Calculated properties

gas-phase oxidative addition Rh(C2H4)Cp + GeH4 → RhH(C2H4)(GeH3)Cp by ωB97X-D3(BJ) => q_Hirshfeld(Rh) in the product 0.29 e
the gas-phase oxidative addition Rh(Me-amd)(CO)2 + PH3 → RhH(Me-amd)(PH2)(CO)2, Me-amd: N,N'-dimethylacetamidinate by ωB97X-D3(BJ) => q_Hirshfeld(Rh) in the product 0.32 e